Computed values

[DFT-r2SCAN] (20-25)-oriented Bi3ZrIr4O14 surface (R-3m): surface energy = 1.35 J/m2
[DFT-r2SCAN] (331)-oriented TiFeIrSi surface (F-43m): surface energy = 2.09 J/m2
[DFT-r2SCAN] (113)-oriented Ni5Pt7 surface (P4/mmm): surface energy = 1.73 J/m2
[r2SCAN+rVV10] AgPb3Se3Br (Pm-3m), (100) surface: surface energy = 0.27 J/m2